Q: What does r2SCANh give for Be15Tl2Ge15P32 (P-4)?
A: The volume is 18 Å³/atom.

Q: What does r2SCAN give for Ag3OsO6 (R-3)?
A: The net magnetic moment is 0.1 μB/atom.

Task: estimate the r2SCAN result for the (0001) Ta6Au2C3 surface (R-3m) (remark: on (0001), next to Au).
Answer: barrier to splitting adsorbed H2O in r2SCAN 1.42 eV

Task: estimate the r2SCAN+D4 result for β-Cd(OH)2.
Answer: shear modulus 26 GPa and Young's modulus 66 GPa

Task: estimate the r2SCAN result for TiTa6V12WS38 (P1).
Answer: density 4.65 g/cm³, energy above competing phases 16 meV/atom, cohesive energy 5.09 eV/atom and states at Fermi level 0.05 per eV per atom

Task: estimate the r2SCAN result for CoPt4Ga2 (Ibam).
Answer: net magnetic moment 0.0 μB/atom

Q: What does derived from HSE06, and from the study of doping limits (r2SCAN+rVV10, against HSE06's band edges) give for NaLiAl3SbTe4 (Pm)?
A: The span between the two doping limits is 1.13 eV.

Task: estimate the r2SCAN result for NaAg2SbO4 (P4122).
Answer: formation energy -1.1 eV/atom

Task: estimate the r2SCAN result for BaRh2P4 (I4/mmm).
Answer: shear modulus 58 GPa and Young's modulus 149 GPa

Q: What does r2SCAN+U give for CoTiO3 (R-3)?
A: The density is 4.97 g/cm³ and the energy above competing phases is -1 meV/atom.
As measured, it has a density of 4.986 g/cm³ (X-ray).

Q: What does r2SCAN give for Zn3Ge5Re4O6N10 (R3m)?
A: The net magnetic moment is 0.0 μB/atom.

Q: What does the study of a defect (r2SCAN+rVV10, against HSE06's band edges) give for interstitial H in MgBe3Po2Te2 (Pmm2)?
A: The defect's formation energy in mid-gap, under the growth that favours it is 1.32 eV.